First-principles data

Sn2Ge2Se2TeS [#6], SL with (m, n) = (2, 2) by r2SCAN+rVV10 → average distance between Te and its 3 nearest neighbours 2.840 angstrom, average distance between S and its 3 nearest neighbours 2.558 angstrom
Li2TeO3 (lithium tellurite) [#9] by LDA → average distance between Te and its 3 nearest neighbours 1.904 angstrom
SnGeSeTe [#6] by r2SCAN+rVV10 → average distance between Te and its 3 nearest neighbours 2.858 angstrom